First-principles data

Ta2Mn (space group I4/mmm), (001) facet, 4.8 Å thick film; MS-B86bl; work function Φ: 3.77 eV
Ni2AgTe3 (space group P-3m1), neutral Ag-on-Ni antisite defect (next to 6 Te), 36-atom supercell; optB86b-vdW; density of states N(E) averaged over approximately E_F ± 0.4 eV: 0.367 states/eV per atom
Ti2Ga (space group Cmcm), (001) facet, 6.8 Å thick film; mBEEF; density of states N(E) averaged over approximately E_F ± 0.2 eV: 1.377 states/eV per atom
NaH4O2I (space group P-1), Te substitutional on I, on 1 of 6 sublattice sites; optB86b-vdW (remark: doubtful: it includes the strain energy of another functional's geometry); substitutional energy: 2.74 eV
Ca2AlBiO6 (space group P21/c); DFT (PBEsol) (remark: doubtful: the result may have an error that comes from the set-up or the analysis); computed widest band gap in the vicinity of the Fermi level: 3.239 eV
Cs2Hg3I8 (space group P1), Tl substitutional on Cs, on 1 of 4 sublattice sites; DFT (PBEsol); substitutional energy: 2.16 eV
Sc2MgS4 thiospinel; DFT (PBEsol); ΔE_f: -1.84 eV per atom
SrCa2Pd2 (space group P4/mbm), neutral vacant Pd site, 30-atom supercell; HSE06 hybrid DFT; density of states N(E) averaged over approximately E_F ± 0.4 eV: 0.409 states/eV per atom
SrMg5Te6 (space group C2/m); HSE06 hybrid DFT; cell parameter a: 7.428 Å; lattice constant b: 12.89 Å; lattice parameter c: 7.420 Å; crystallographic density D_x: 4.834 g cm⁻³; mean nearest-neighbor separation: 2.923 Å; β angle of the conventional unit cell: 109.5 deg
monazite-type calcium selenate; HSE06 hybrid DFT; ΔE_f: -1.69 eV per atom; vs observed: CaSeO4 (phase not stated): formation enthalpy -265.25 kcal/mol (298 K)
Ba2CuSi2O7 (space group P-421m); HSE06 hybrid DFT; C44: 37.62 GPa; largest local magnetic moment (spin contribution): 0.783 Bohr magnetons; Poisson's ratio (Hill): 0.294; aggregate compressional wave velocity V_P: 5.721 km s⁻¹; S-wave velocity of the polycrystalline material: 3.091 km s⁻¹; Debye temperature from elastic constants: 413.7 K
ZrPd2Cu, (100) film, ~8 Å slab cut parallel to {110} of the tetragonal parent structure, with Au occupying the outermost Cu sites; HSE06 hybrid DFT; computed VBM–CBM gap: 0.00 eV